Calculated properties

According to DFT-LDA, the (100) YSc2InN4 surface (I-4m2, No. 119) (film 4.6 angstroms in thickness) (remark: doubtful: it includes the strain energy of another functional's geometry) has a surface energy σ of 1.23 J m-2.